Calculated properties

We ran HSE06 on r2SCAN geometries on a Ga atom (neighbours O at 1.83, 1.85, 1.86 and 1.86 Å; nearest metal Zn at 2.77 Å; 2.6 Å from the defect) at interstitial H (charge 0; as H on metal; nearest metals Zn at 1.7 Å, Ga at 2.1 Å, Ga at 2.6 Å, Ga at 2.7 Å and Ga at 3.1 Å) in a-InGaZnO (In:Ga:Zn = 1:4:1) (remark: a learned potential made the glass; this form is never the stable one in HSE06) and found that its net s spin on the atom (in its PAW sphere) is -0.001 electrons, its net p spin on the atom (in its PAW sphere) is -0.003 electrons and its net d spin on the atom (in its PAW sphere) is 0.000 electrons. When an H atom (neighbours Ga at 1.71 Å (which has 3 O), Ga at 1.72 Å (4 O); nearest O at 2.50 and 2.54 Å) at an O vacancy holding one H (charge 0; as H on metal; the missing O was bonded to 3 Ga; nearest metals Ga at 1.7 Å, Ga at 1.9 Å, Ga at 2.2 Å, Zn at 3.1 Å and Ga at 3.1 Å) in gallium zinc oxide (amorphous, 2 Ga per 1 Zn) is calculated with HSE06 on r2SCAN geometries (remark: a learned potential made the glass; this form is never the stable one in HSE06), the net s spin on the atom (in its PAW sphere) is 0.035 electrons. When an O atom (neighbours Ga at 2.00 Å (which has 5 O), Ga at 2.02 Å (4 O), In at 2.25 Å (4 O), In at 2.27 Å (3 O); 3.01 Å from the defect) at an O vacancy holding one H (charge 0; as H on metal; the missing O was bonded to 2 In and 2 Zn; nearest metals In at 1.8 Å, In at 2.2 Å, Zn at 2.3 Å, Zn at 2.5 Å and Ga at 4.0 Å) in amorphous InGaZnO₄ with a low mass density of 5.24 g cm⁻³ is calculated with DFT-r2SCAN (remark: a learned potential made the glass; this form is never the stable one in HSE06), the net s spin on the atom (in its PAW sphere) is 0.015 electrons and the net p spin on the atom (in its PAW sphere) is 0.088 electrons. We ran LAK on r2SCAN geometries on an O atom (neighbours Ga at 1.85 Å (which has 3 O), Ga at 1.85 Å (4 O), Zn at 1.94 Å (3 O); 2.44 Å from the defect) at an O vacancy (charge +1; the missing O was bonded to 3 Ga and 1 Zn; nearest metals Ga at 1.6 Å, Zn at 2.2 Å, Ga at 2.5 Å, Ga at 2.5 Å and Ga at 3.2 Å) in gallium zinc oxide (amorphous, 5 Ga per 1 Zn) (remark: a learned potential made the glass; this form is never the stable one in HSE06) and found that its net s spin on the atom (in its PAW sphere) is 0.009 electrons and its net p spin on the atom (in its PAW sphere) is 0.059 electrons. When an In atom (neighbours O at 2.06, 2.06, 2.13, 2.15 and 2.46 Å; nearest metal Zn at 2.77 Å; 2.12 Å from the defect) at an O vacancy (charge +1; the missing O was bonded to 3 In and 1 Zn; nearest metals Zn at 1.8 Å, In at 2.1 Å, In at 2.1 Å, In at 2.9 Å and In at 3.1 Å) in indium zinc oxide (amorphous, 1 In per 1 Zn) is calculated with HSE06 on r2SCAN geometries (remark: a learned potential made the glass; it may ionize in a larger cell; this form is never the stable one in HSE06), the net s spin on the atom (in its PAW sphere) is -0.001 electrons, the net p spin on the atom (in its PAW sphere) is 0.003 electrons and the net d spin on the atom (in its PAW sphere) is 0.007 electrons. We ran HSE06 on r2SCAN geometries on an O atom (neighbours Ga at 1.80 Å (which has 3 O), Zn at 1.94 Å (4 O), Zn at 2.00 Å (5 O); 3.05 Å from the defect) at an O vacancy (charge +1; the missing O was bonded to 2 Ga and 1 Zn; nearest metals Ga at 1.4 Å, Ga at 1.7 Å, Zn at 2.6 Å, Zn at 3.1 Å and Zn at 3.2 Å) in gallium zinc oxide (amorphous, 1 Ga per 5 Zn) (remark: a learned potential made the glass; the structure isn't a minimum in HSE06; this form is never the stable one in HSE06) and found that its net s spin on the atom (in its PAW sphere) is 0.003 electrons and its net p spin on the atom (in its PAW sphere) is 0.064 electrons. When a Zn atom (neighbours O at 1.88, 1.89 and 1.89 Å; nearest metal In at 3.08 Å; 2.48 Å from the defect) at an O vacancy (charge +1; the missing O was bonded to 1 In and 3 Zn; nearest metals In at 2.0 Å, Zn at 2.4 Å, Zn at 2.5 Å, Zn at 2.7 Å and Zn at 3.7 Å) in amorphous In-Ga-Zn oxide (In:Ga:Zn = 5:1:6) is calculated with LAK on r2SCAN geometries (remark: a learned potential made the glass; this form is never the stable one in HSE06), the net s spin on the atom (in its PAW sphere) is -0.003 electrons, the net p spin on the atom (in its PAW sphere) is 0.002 electrons and the net d spin on the atom (in its PAW sphere) is 0.010 electrons. We ran DFT-r2SCAN on a Zn atom (neighbours O at 1.99, 2.03, 2.05 and 2.07 Å; H at 1.71 Å; nearest metal Zn at 2.91 Å; 1.71 Å from the defect) at interstitial H (charge 0; as H on metal; nearest metals Zn at 1.7 Å, Zn at 1.7 Å, Ga at 2.7 Å, Zn at 3.1 Å and In at 3.2 Å) in a-InGaZnO (In:Ga:Zn = 1:1:2) (remark: a learned potential made the glass; the structure isn't a minimum in HSE06; this form is never the stable one in HSE06) and found that its net s spin on the atom (in its PAW sphere) is -0.006 electrons, its net p spin on the atom (in its PAW sphere) is 0.003 electrons and its net d spin on the atom (in its PAW sphere) is 0.064 electrons. When an O atom (neighbours In at 2.14 Å (which has 6 O), In at 2.17 Å (4 O), Zn at 2.20 Å (5 O), In at 2.21 Å (6 O); 3.76 Å from the defect) at an O vacancy holding one H (charge 0; as H on metal; the missing O was bonded to 3 In and 1 Ga; nearest metals In at 2.0 Å, Ga at 2.1 Å, In at 2.2 Å, In at 2.3 Å and Zn at 3.2 Å) in amorphous In-Ga-Zn oxide (In:Ga:Zn = 3:1:2) is calculated with DFT-r2SCAN (remark: a learned potential made the glass; it may ionize in a larger cell; this form is never the stable one in HSE06), the net s spin on the atom (in its PAW sphere) is 0.004 electrons and the net p spin on the atom (in its PAW sphere) is 0.047 electrons. We ran LAK on r2SCAN geometries on an O atom (neighbours Ga at 1.88 Å (which has 3 O), Ga at 2.01 Å (4 O), Zn at 2.07 Å (5 O), In at 2.30 Å (5 O); 2.92 Å from the defect) at an O vacancy (charge +1; the missing O was bonded to 2 Ga and 1 Zn; nearest metals Ga at 1.7 Å, Ga at 1.8 Å, Zn at 2.0 Å, Ga at 2.7 Å and Zn at 3.4 Å) in amorphous In-Ga-Zn oxide (In:Ga:Zn = 1:3:2) (remark: a learned potential made the glass; this form is never the stable one in HSE06) and found that its net s spin on the atom (in its PAW sphere) is 0.006 electrons and its net p spin on the atom (in its PAW sphere) is 0.060 electrons. When a Zn atom (neighbours O at 1.89, 2.01, 2.02, 2.07 and 2.41 Å; nearest metal Zn at 2.72 Å; 4.25 Å from the defect) at an O vacancy (charge +1; the missing O was bonded to 2 Ga and 1 Zn; nearest metals Ga at 1.6 Å, Zn at 2.6 Å, Ga at 2.7 Å, Ga at 2.9 Å and Ga at 3.1 Å) in a-InGaZnO (In:Ga:Zn = 1:2:1) is calculated with LAK on r2SCAN geometries (remark: a learned potential made the glass; this form is never the stable one in HSE06), the net s spin on the atom (in its PAW sphere) is 0.002 electrons, the net p spin on the atom (in its PAW sphere) is 0.001 electrons and the net d spin on the atom (in its PAW sphere) is 0.001 electrons. We ran DFT-r2SCAN on a Zn atom (neighbours O at 1.91 and 1.92 Å; nearest metal Ga at 2.66 Å; 2.25 Å from the defect) with the most spin in its sphere at an O vacancy holding one H (charge 0; as H on metal; the missing O was bonded to 2 Ga and 2 Zn; nearest metals Zn at 1.9 Å, Ga at 2.1 Å, Ga at 2.1 Å, Zn at 2.3 Å and Zn at 3.2 Å) in amorphous Ga-Zn oxide (Ga:Zn = 1:1) (remark: a learned potential made the glass; this form is never the stable one in HSE06) and found that its net s spin on the atom (in its PAW sphere) is 0.093 electrons, its net p spin on the atom (in its PAW sphere) is 0.073 electrons and its net d spin on the atom (in its PAW sphere) is 0.007 electrons. We ran DFT-r2SCAN on an H atom (neighbours In at 1.72 Å (which has 4 O), In at 2.18 Å (4 O); nearest O at 2.11 and 2.61 Å) at an O vacancy holding one H (charge 0; as H on metal; the missing O was bonded to 3 In and 1 Ga; nearest metals Ga at 1.6 Å, In at 2.3 Å, In at 2.5 Å, In at 3.6 Å and Ga at 3.8 Å) in a-InGaZnO (In:Ga:Zn = 3:1:1) (remark: a learned potential made the glass; it may ionize in a larger cell; this form is never the stable one in HSE06) and found that its net s spin on the atom (in its PAW sphere) is 0.023 electrons. We ran HSE06 on r2SCAN geometries on an O atom (neighbours Zn at 1.88 Å (which has 4 O), Zn at 1.93 Å (3 O), In at 2.13 Å (6 O); 2.49 Å from the defect) at interstitial H (charge 0; as H on metal; nearest metals Zn at 1.6 Å, Zn at 1.7 Å, Zn at 1.9 Å, Zn at 3.2 Å and Zn at 3.2 Å) in a-InGaZnO (In:Ga:Zn = 2:1:3) (remark: a learned potential made the glass; the structure isn't a minimum in HSE06; this form is never the stable one in HSE06) and found that its net s spin on the atom (in its PAW sphere) is 0.004 electrons and its net p spin on the atom (in its PAW sphere) is 0.090 electrons. We ran HSE06 on r2SCAN geometries on an In atom (neighbours O at 2.04, 2.11, 2.18, 2.28 and 2.39 Å; H at 1.95 Å; nearest metal Ga at 2.95 Å; 1.95 Å from the defect) at interstitial H (charge 0; as H on metal; nearest metals In at 1.9 Å, Ga at 2.3 Å, In at 2.5 Å, Ga at 2.9 Å and In at 3.1 Å) in indium gallium oxide (amorphous, 1 In per 1 Ga) (remark: a learned potential made the glass; the structure isn't a minimum in HSE06; this form is never the stable one in HSE06) and found that its net s spin on the atom (in its PAW sphere) is -0.014 electrons, its net p spin on the atom (in its PAW sphere) is 0.019 electrons and its net d spin on the atom (in its PAW sphere) is 0.027 electrons. When a Ga atom (neighbours O at 1.78, 1.86 and 1.87 Å; nearest metal Ga at 2.88 Å; 1.71 Å from the defect) with the most spin in its sphere at an O vacancy (charge +1; the missing O was bonded to 2 Ga and 1 Zn; nearest metals Ga at 1.7 Å, Ga at 1.7 Å, Zn at 2.2 Å, Zn at 2.7 Å and Zn at 3.6 Å) in gallium zinc oxide (amorphous, 1 Ga per 2 Zn) is calculated with LAK on r2SCAN geometries (remark: a learned potential made the glass; this form is never the stable one in HSE06), the net s spin on the atom (in its PAW sphere) is 0.045 electrons, the net p spin on the atom (in its PAW sphere) is 0.081 electrons and the net d spin on the atom (in its PAW sphere) is 0.012 electrons.